The (001) facet of orthorhombic rubidium tin oxide (Rb2Sn2O3) (space group Pmmn) was studied in DFT-r2SCAN, where its surface energy equals 0.16 J m⁻².